DD-PBE0 on HSE06 geometries run on wurtzite ZnO (space group P63mc), Ni on Zn's site, charge 0, spin 1, about Cs symmetry, nucleus: Zn with 4 O at 1.97 to 1.98 Å, 3.28 Å from the atom with the most spin, mean of 2 alike (remark: rough, as it's sensitive to the k-mesh; the isotropic part lacks core polarization) finished: ⁶⁷Zn isotropic hyperfine interaction A_iso = -0.99 MHz, axial hyperfine parameter b(⁶⁷Zn) (where A∥ = a + 2b) = 0.13 MHz
r2SCAN+rVV10 run on dried amorphous SiO2, with strained, exposed Si and 1.4 free OH per nm², band of the bend of OH bonded to Si (mixed with the motion of the slab's own bonds; the higher in wavenumber of 2 such; one mode per cell), 1.5 nm² cell (remark: one small patch, and a learned potential made the glass) finished: weight of the assigned motion in the band = 71 %
RPBE//r2SCAN+rVV10 run on bulk crystalline Cu2O (space group Pn-3m), etch reaction 1/2 Cu2O(s) + HCl(g) + CO(g) → CuCl(CO)(g) + 0.5 H2O(g) (remark: only r2SCAN+rVV10 has a lab check's verdict) finished: overall reaction energy per atom removed = -1.04 eV
GGA-PBEsol run on uncovered InP(110), band of the symmetric Mo-O stretch of O bonded to In and Mo (one mode per cell) at the reacting site after the step MoO2Cl2 → MoO2Cl* + Cl*, 1.5 nm² per periodic cell (remark: the product may have lower forms) finished: average bond length for the stretching mode = 1.724 Å
HSE06 hybrid DFT run on monoclinic HfO2 (space group P2_1/c, monoclinic), Al_Hf–In_Hf pair, charge -1, spin 1/2, about C1 symmetry, nucleus: Al with 6 O at 1.84 to 2.18 Å, part of the defect, 1.87 Å from the atom with the most spin (remark: this charge is never the stable one; the isotropic part lacks core polarization) finished: isotropic component of the aluminum-27 hyperfine interaction = -15.0 MHz, axial part b of the aluminum-27 hyperfine interaction (A∥ = A_iso + 2b) = 0.91 MHz
r2SCAN meta-GGA run on Co at the Mo(110)/Si-terminated 3C-SiC(111) coincidence interface, solute coverage 1 atom per 0.84 nm², 6:5 coincidence cell, 19.5° rotation, SiC strained 2.3% and 0.2% (remark: not checked against measurements; an idealized interface, with no sites tried inside the SiC) finished: segregation energy at the most stable site, relative to a substitutional site in bulk Mo (negative = favorable segregation) = -0.39 eV
rev-vdW-DF2 run on hydroxylated (0001) surface of α-Al2O3 at a bridging OH coverage of 15.3 nm⁻², band of the Mo-O stretch of OH bonded to Mo (one mode per cell) at the reacting site after the step O-MoCl4* + H2O → O-MoCl3(OH)* + HCl (earlier: MoCl5 binds at O-H and loses Cl as HCl), 1.4 nm² per periodic cell (remark: not checked against measurements; the product may have lower forms; less sure, as it couples to atoms that were held) finished: surface-normal component of the infrared intensity per cell = 0.4 km/mol
PBEsol on r2SCAN geometries run on TiC (space group Fm-3m, cubic), Ca diffusion by exchange with a vacancy, substituting for Ti, as a complex with a vacant Ti site (remark: not checked against measurements) finished: solute–vacancy binding enthalpy at 0 K (positive when the pair is bound) = 1.66 eV
rev-vdW-DF2 run on surface reaction SiH2I2_ad → SiH2I_ad + I_ad on Si-terminated MoSi2(112) (tetragonal phase) in the presence of 8.1 coadsorbed Cl per nm², slab cell with a surface area of 1.24 nm² (remark: this method missed its lab check on clean surfaces' barriers; the surface itself rearranges; the layer has a lower arrangement that the search missed; the layer rearranges into a higher form than its reference, and a lower one may exist; may include a further rebuilding of the surface; the barrier may be too low, as DFT didn't follow the whole path) finished: forward activation barrier from the adsorbed reactant = 2.22 eV
HSE06 hybrid DFT run on m-ZrO2, La_Zr–Sc_Zr pair, charge -1, spin 1/2, about C1 symmetry, nucleus: Sc with 7 O at 2.03 to 2.66 Å, part of the defect, 2.04 Å from the atom with the most spin (remark: transition-metal guests' couplings missed their lab check; this charge is never the stable one) finished: Fermi contact hyperfine coupling of ⁴⁵Sc = -12.0 MHz, axial anisotropic part b of the scandium-45 hyperfine tensor (A∥ = a + 2b) = 0.88 MHz
RPBE on rescaled r2SCAN geometries run on OsAl (space group Pm-3m, cubic), isolated 0.85 nm thick (110) slab, 4 atomic layers thick, [1-10] transport direction, T = 300 K (remark: not checked against measurements) finished: ballistic Landauer conductance per width = 10.7 G₀/nm, ballistic conductance per unit area = 0.963 ×10¹⁵ S/m², ratio of ballistic conductance per cross-sectional area to that of the bulk = 0.722, σ/σ_bulk in the constant relaxation time approximation with τ = τ_bulk = 0.537
HSE06//r2SCAN+rVV10 run on GaN(10-10) with one OH on each top Ga and one H on each top N, after 6.1 OH per nm² are replaced by Cl, removal of one surface atom as GaCl3(g), 0.99 nm² slab cell (remark: not checked against measurements; an upper bound) finished: removal energy at the easiest site found, with any ligands taken from the surface = 5.20 eV
ωB97M-V//ωB97X-D3(BJ) run on gas-phase dissociation Co(EtCp)F⁺ → Co(EtCp) + F⁺ (remark: not checked against measurements; a ground state's spin is unsure; spin-contaminated) finished: D(0 K) = 14.71 eV
r2SCAN+rVV10 run on a shorted capacitor of wurtzite AlN (0001) on Pt(111) and under Ti-ended TiN(111), 8 cation planes thick, fcc Pt and rock-salt TiN strained to fit the film, abrupt single-domain model, polarized away from the top interface, planes counted from the interface that the polarization points away from (remark: not checked against measurements) finished: Fermi-level density of states of cation layer 1 = 0.016 per eV per cation, Fermi-level density of states of cation layer 2 = 0.00091 per eV per cation, Fermi-level density of states of cation layer 3 = 0.00013 per eV per cation, Fermi-level density of states of cation layer 4 = 1.9e-05 per eV per cation, Fermi-level density of states of cation layer 5 = 4e-05 per eV per cation, Fermi-level density of states of cation layer 6 = 0.00035 per eV per cation
PBEsol ΔSCF on r2SCAN+rVV10 geometries run on bare (110)-oriented molybdenum surface, O atom (bonded to C and Ti, and to Mo of the surface; one of 4 alike) of intact adsorbed Ti(OMe)4, θ = 0.89 nm⁻² (remark: its lab check passed, but had no case like this) finished: O 1s binding energy (referenced to the Fermi level, calibrated to one measured line) = 531.67 eV
transition-state theory with Eckart tunneling on PW6B95-D3(BJ)//ωB97X-D3(BJ) run on gas-phase conversion of TiF2I2 to TiF3I via protonolysis by HF with release of HI (remark: the same calculation in ωB97M-V missed its lab check on rates) finished: log10 of the bimolecular rate constant in cm³/(molecule·s) at 100 °C (high-pressure limit) = -17.4, log10 of the bimolecular rate constant in cm³/(molecule·s) at 200 °C (high-pressure limit) = -16.4, log10 of the bimolecular rate constant in cm³/(molecule·s) at 300 °C (high-pressure limit) = -15.8, log10 of the bimolecular rate constant in cm³/(molecule·s) at 400 °C (high-pressure limit) = -15.3
LAK on r2SCAN geometries run on AlP:Se (F-43m, [Se] = 1.5×10²¹ cm⁻³, 6.25% of the P sublattice), periodic neutral impurities, r2SCAN lattice of the undoped host, spin-orbit coupling neglected (remark: not checked against measurements) finished: Fermi level position above the CBM (pristine host, same electron density, compensating jellium) = 0.479 eV
r2SCAN + a Boltzmann size-effect model run on Lu2Ni2Al (space group Immm, orthorhombic), J ⟂ [100] within the (001) surface plane, single crystal, Fuchs-Sondheimer-type diffuse surfaces with p = 0 (remark: not checked against measurements; its bulk resistivity comes from a calculation that missed its lab check) finished: film resistivity ρ at t = 5 nm, T = 295 K = 71.5 micro-ohm cm, film resistivity ρ at t = 10 nm, T = 295 K = 57.8 micro-ohm cm, film resistivity ρ at t = 20 nm, T = 295 K = 50.6 micro-ohm cm
transition-state theory on PBEsol with r2SCAN+rVV10's prefactor run on single yttrium atom on the (111) face of copper (remark: the same calculation in r2SCAN+rVV10 missed its lab check on barriers; only a scale, as the barrier is under 3 kT) finished: surface-diffusion hop rate per path, lowest-barrier direction, 25 °C = 6.5e+11 s⁻¹, surface-diffusion hop rate per path, lowest-barrier direction, 100 °C = 7.6e+11 s⁻¹, surface-diffusion hop rate per path, lowest-barrier direction, 250 °C = 9e+11 s⁻¹, surface-diffusion hop rate per path, lowest-barrier direction, 400 °C = 1e+12 s⁻¹
r2SCAN meta-GGA run on a-GaZnO (Ga:Zn = 2:1), O atom (bonded to 2 Ga; to 2 Ga and 1 Zn without the defect; 1.60 Å from the defect) at interstitial H (charge +1; as a hydroxyl; nearest metals Ga at 2.3 Å, Ga at 2.5 Å, Ga at 2.5 Å, Ga at 2.7 Å and Zn at 2.8 Å) (remark: not checked against measurements; a learned potential made the glass; includes a lasting rearrangement of the glass; without the cell's charged background, about 0.2 eV higher per unit of positive charge; with the core hole its sign may differ) finished: initial-state O 1s core-level shift (CLS) from the mean O binding energy in the defect-free film = 0.00 eV, initial-state O 1s core-level shift (CLS) from the same atom's binding energy in the pristine structure = -0.12 eV
HSE06 on r2SCAN geometries run on amorphous In-Ga-Zn oxide (In:Ga:Zn = 10:1:1), O atom (bonded to 2 In and 1 Ga; 2.68 Å from the defect) at interstitial H (charge +1; as a hydroxyl; nearest metals In at 2.7 Å, In at 2.7 Å, In at 2.9 Å, Zn at 3.1 Å and In at 3.1 Å) (remark: such values missed their lab check; a learned potential made the glass) finished: ¹⁷O C_Q = -4.29 MHz
r2SCAN+rVV10 with HSE06 band edges run on ordered AlSb0.75As0.25 (space group P-43m, cubic), point defect B_As, ordered alloy finished: most positive stable charge = 0.00 e, minimum stable charge state = -2 e
HSE06 hybrid DFT run on regular Si atom (as a self-trapping site) near the interface of SiO2 on Si3N4, site in the amorphous Si3N4 film, 2.4 Å off interface 1, CN = 4 (N) (remark: one site in one model; the glass itself may hold the carrier; this method missed its lab check) finished: (-1/-2) charge transition level above the a-Si3N4 VBM = 4.19 eV, (-1/-2) charge transition level below the CBM of amorphous Si3N4 = 0.25 eV, (-1/-2) charge transition level above the a-SiO2 VBM = 6.61 eV, (-1/-2) charge transition level below the CBM of amorphous SiO2 = 0.86 eV
optB88-vdW//rev-vdW-DF2 run on H-transfer step AlH3(N(CH3)3)* → AlH2(N(CH3)3)* + H* on Ru(0001) carrying 11.8 preadsorbed F per nm², slab cell with a surface area of 1.02 nm² (remark: the same calculation in rev-vdW-DF2 missed its lab check on clean surfaces' barriers; an adsorbed state may be short-lived; it may split as it lands; the saddle has no imaginary mode on a rigid slab; the saddle is mainly another motion than the bond's breaking) finished: forward activation barrier from the adsorbed reactant = 0.00 eV
RPBE//rev-vdW-DF2 run on decomposition of H2O* into OH* and H* over Ir(211) with MeCp preadsorbed at 1.6 × 10¹⁴ cm⁻², slab cell with a surface area of 1.82 nm² (remark: the clean surface's cell may differ in width) finished: change in apparent activation energy relative to the clean surface, both measured from the gas phase = 0.03 eV
ωB97X-D3(BJ) run on the reactant complex of the gas-phase protolysis Al(CH3CH(CH3)O)(CH3)2 + CH3OH → Al(CH3CH(CH3)O)(CH3O)(CH3) + CH4, singlet finished: H-C bond distance (bond that forms during the reaction) = 3.56 Å, Mayer bond order of the new H–C bond made by the reaction = 0.00
transition-state theory with Eckart tunneling on r2SCAN-D4//ωB97X-D3(BJ) run on the gas-phase abstraction MoH2(EtCp)2 + OH → MoH2(cyclo[C(CHCH3)CHCHCHCH])(EtCp) + H2O (remark: not checked against measurements; overstated, as the saddle lies below the reactants) finished: log10 of the bimolecular rate constant in cm³/(molecule·s) at 100 °C (high-pressure limit) = -9.3, log10 of the bimolecular rate constant in cm³/(molecule·s) at 200 °C (high-pressure limit) = -9.2, log10 of the bimolecular rate constant in cm³/(molecule·s) at 300 °C (high-pressure limit) = -9.2, log10 of the bimolecular rate constant in cm³/(molecule·s) at 400 °C (high-pressure limit) = -9.1
harmonic transition-state theory on optB88-vdW//rev-vdW-DF2 run on Me-amd release from adsorbed SiHN(C(CH3)(NCH3))(CH3) to give adsorbed Me-amd and adsorbed SiH on Ni/Si-terminated NiSi(010) (axes b < a < c), Me-amd: N,N'-dimethylacetamidinate (remark: the same calculation in rev-vdW-DF2 missed its lab check on barriers) finished: log10 of the rate constant of the forward reaction in s⁻¹ at 200 °C = 8.6, log10 of the rate constant of the forward reaction in s⁻¹ at 300 °C = 9.5, log10 of the rate constant of the forward reaction in s⁻¹ at 400 °C = 10.1, log10 k_b (s⁻¹ per site, unit coverages) at 300 °C = 3.6
harmonic transition-state theory on optB88-vdW//rev-vdW-DF2 run on surface step CH2OH* → CH2* + OH* on aluminum/copper-terminated η2-CuAl(001), cell axes b < c < a (remark: the same calculation in rev-vdW-DF2 missed its lab check on barriers) finished: log10 of the rate constant of the forward reaction in s⁻¹ at 200 °C = 8.6, log10 of the rate constant of the forward reaction in s⁻¹ at 300 °C = 9.6, log10 of the rate constant of the forward reaction in s⁻¹ at 400 °C = 10.3, log10 k_b (s⁻¹ per site, unit coverages) at 300 °C = -2.4
RPBE//rev-vdW-DF2 run on AlFI2* → AlFI* + I* on the Al-terminated Ni2Al3(10-11) surface finished: forward activation barrier from the adsorbed reactant = 0.33 eV, transition-state energy referenced to the vapour-phase reactant = -1.62 eV
HSE06 on r2SCAN geometries run on F-43m SiGe host with beryllium incorporated at 3.12% of the silicon lattice positions (7.3×10²⁰ cm⁻³), ordered-alloy model without spin-orbit coupling, periodic arrangement of neutral dopant atoms, undoped bulk r2SCAN cell dimensions (remark: not checked against measurements) finished: free-hole-to-acceptor ratio p/N_A = 2, computed host E_g without dopants = 1.091 eV
transition-state theory with Eckart tunneling on ωB97M-V//ωB97X-D3(BJ) run on gas-phase ligand-exchange reaction AlH2F + SiH4 → AlH3 + SiH3F (remark: not checked against measurements) finished: log10 of the fraction of collisions leading to reaction at 100 °C (high-pressure limit) = -11.3, log10 of the fraction of collisions leading to reaction at 200 °C (high-pressure limit) = -9.7, log10 of the fraction of collisions leading to reaction at 300 °C (high-pressure limit) = -8.6, log10 of the fraction of collisions leading to reaction at 400 °C (high-pressure limit) = -7.8